Calculations on the β-Ga1.75In0.25O3/β-Ga0.75Al1.25O3 interface on a (010) β-Al0.5Ga1.5O3 substrate with a dielectric-dependent hybrid + SOC (remark: this method failed a lab check: barrier for holes) yield a valence-band offset (β-Ga1.75In0.25O3 minus β-Ga0.75Al1.25O3) of 0.0432 eV.
Calculations on Mg4HgAl2Te8 (#119) (carriers: electrons) with HSE yield a HSE06 electron effective mass along the lightest direction of 0.16 m0, a HSE06 electron effective mass along the heaviest direction of 0.20 m0, an assured HSE06 electron DOS effective mass of 0.16 m0, a HSE06 Fermi surface complexity factor for electrons of 0.9, an assured Fermi surface complexity factor for electrons from HSE06 of 0.9 and a HSE06 minimum direct CB1–CB2 splitting near the CBM of 0.57 eV.
Calculations on a ScN(100)/Gd2Ti2O7(100) heterostructure with r2SCAN+rVV10 with HSE06 band edges (remark: 4f levels left out) yield a valence-band offset (ScN minus Gd2Ti2O7) of 2.48 eV and a conduction-band offset (ScN minus Gd2Ti2O7) of -1.09 eV.
Calculations on SrTiO3(100) with a Pt(100) overlayer, fit 4 with r2SCAN+rVV10 with HSE06 band edges (remark: this method failed a lab check: a barrier's change between two metals on one substrate) yield an n-type barrier height of 0.883 eV and a p-type barrier height of 2.45 eV. Measurements on Pt on SrTiO3 find a Schottky barrier for electrons of 0.6 eV (n-type, in air).
With r²SCAN, we obtain for Co3CuSi8 (P4/mmm) an E_form of -0.3 eV atom⁻¹.
With r2SCAN+rVV10 with HSE06 band edges, we obtain for R-3m B6P(10-11) on P-4m2 InGaAs2(112) [zincblende (110)] a valence-band offset (B6P minus InGaAs2) of -0.923 eV and a conduction-band offset (B6P minus InGaAs2) of 1.72 eV.
Calculations on the Sc5Si3(10-11)/PtSe2(0001) interface, fit 2 with r2SCAN+rVV10 yield a work of separation W_sep of 1.62 J/m², a d_min (film–substrate) of 2.49 Å and a contact potential difference Φ(Sc5Si3) − Φ(PtSe2) of -1.55 eV.
With r2SCAN+rVV10, we obtain for R-3m PdCoO2(0001) on Fddd TiSi2(010), fit 2 a work of separation W_sep of 5.35 J/m², a d_min (film–substrate) of 2.26 Å and a contact potential difference Φ(PdCoO2) − Φ(TiSi2) of -0.0396 eV.
Calculations on the Ru(0001)/TiO2(101) (P42/mnm) interface with r2SCAN+rVV10 yield a d_min (film–substrate) of 2.02 Å and an interfacial dipole of 0.0728 eV.
Calculations on the V(100)/CaS(100) interface with r2SCAN+rVV10 yield a d_min (film–substrate) of 2.51 Å and an interfacial dipole of 1.62 eV.
Calculations on Li3Sb(111) with an Au(111) overlayer, fit 2 with r2SCAN+rVV10 with HSE06 band edges (remark: this method failed a lab check: a barrier's change between two metals on one substrate) yield an n-type barrier height of 1.03 eV and a p-type barrier height of -0.00175 eV.
With HSE06 + SOC, we obtain for the CdTe0.875Se0.125/Mg0.1875Cd0.8125Te interface on a (110) MgTe substrate a conduction-band offset (Mg0.1875Cd0.8125Te minus CdTe0.875Se0.125) of 0.342 eV, a valence-band offset (CdTe0.875Se0.125 minus Mg0.1875Cd0.8125Te) of 0.0512 eV, a calculated E_g(CdTe0.875Se0.125) of 1.17 eV and a calculated E_g(Mg0.1875Cd0.8125Te) of 1.56 eV.
Calculations on NH4NaLi2Lu3Be2F17 (#146) with PBE0 yield an average volume per atom of 12 A^3/atom.
Calculations on the CaF2(110)/ZnSnP2(100) interface, fit 2 with r2SCAN+rVV10 yield a work of separation W_sep of 0.169 J/m², a d_min (film–substrate) of 3.04 Å and an interfacial dipole of 0.202 eV.
Calculations on a ZnSe(100)/Cu2CdSnS4(001) heterostructure with r2SCAN+rVV10 with HSE06 band edges yield a valence-band offset (ZnSe minus Cu2CdSnS4) of 0.373 eV and a conduction-band offset (ZnSe minus Cu2CdSnS4) of 1.65 eV.
With r²SCAN, we obtain for Ta5Ga3N (P63/mcm) an average volume per atom of 15 A^3/atom.